DFT results

Formula  Space group  Theory  Result
tetragonal Ba3RhO5  No. 127  r2SCAN  magnetic moment on the rhodium atom 1.30 Bohr magnetons
Ce5CuSn3  P63/mcm  r2SCAN  magnetic moment on the tin atom -0.11 Bohr magnetons
FeCo7  R-3m  r2SCAN  magnetic moment on the iron atom 2.95 Bohr magnetons
tetragonal Ba5Au2Zn  No. 140  r2SCAN  magnetic moment on the zinc atom 0.23 Bohr magnetons
Hg2In3TiCl6  C2/m  r2SCAN+U+rVV10  magnetic moment on the titanium atom 0.85 Bohr magnetons
orthorhombic LaCoZr2N4  No. 63  r2SCAN  magnetic moment on the zirconium atom 0.00 Bohr magnetons
triclinic Ag2MoCl6  No. 2  r2SCAN+U+rVV10  magnetic moment on the molybdenum atom 1.49 Bohr magnetons
rhombohedral Na3CrV3S8  No. 160  r2SCAN  magnetic moment on the chromium atom 2.78 Bohr magnetons; magnetic moment on the vanadium atom 1.58 Bohr magnetons
monoclinic Sr2AgRhO6  No. 14  r2SCAN  magnetic moment on the silver atom 0.51 Bohr magnetons; magnetic moment on the rhodium atom 1.18 Bohr magnetons
Fe5Ni2Pt  I4/mmm  r2SCAN  magnetic moment on the nickel atom 0.81 Bohr magnetons; magnetic moment on the platinum atom 0.46 Bohr magnetons
trigonal RbBaPuCl6  No. 163  r2SCAN+rVV10  magnetic moment on the plutonium atom 4.71 Bohr magnetons
rhombohedral Hf3Zr3Al2  No. 155  r2SCAN  magnetic moment on the zirconium atom 0.06 Bohr magnetons
rhombohedral Cu3S2  No. 155  r2SCAN  magnetic moment on the copper atom 0.17 Bohr magnetons; magnetic moment on the sulfur atom 0.14 Bohr magnetons
monoclinic Ba2Mg2Zn  No. 15  r2SCAN  magnetic moment on the barium atom 0.04 Bohr magnetons
triclinic C14H22CoN4O12  No. 2  r2SCAN+rVV10  magnetic moment on the cobalt atom 2.58 Bohr magnetons
CeTcPO  P4/nmm  r2SCAN  magnetic moment on the cerium atom 0.59 Bohr magnetons; magnetic moment on the technetium atom -0.21 Bohr magnetons
monoclinic MnIn2AlSe6  No. 15  r2SCAN+rVV10  magnetic moment on the manganese atom 3.90 Bohr magnetons
Ti2MoSb  P4/mmm  r2SCAN  magnetic moment on the titanium atom 0.12 Bohr magnetons; magnetic moment on the molybdenum atom -0.04 Bohr magnetons
LiPuS2  R-3m  r2SCAN  magnetic moment on the plutonium atom 4.72 Bohr magnetons; magnetic moment on the sulfur atom -0.06 Bohr magnetons
orthorhombic Np2ClF6  No. 71  r2SCAN  magnetic moment on the neptunium atom 3.03 Bohr magnetons
Bi5Cu2O12  C2/m  r2SCAN+U  magnetic moment on the copper atom 0.97 Bohr magnetons
monoclinic Sr2ZnGeN  No. 11  r2SCAN  magnetic moment on the germanium atom 0.06 Bohr magnetons
cubic Rh2PdSn  No. 225  r2SCAN  magnetic moment on the rhodium atom 0.31 Bohr magnetons; magnetic moment on the palladium atom 0.15 Bohr magnetons
tetragonal CrFeNi2  No. 123  r2SCAN  magnetic moment on the chromium atom 2.83 Bohr magnetons; magnetic moment on the iron atom -2.89 Bohr magnetons; magnetic moment on the nickel atom -0.09 Bohr magnetons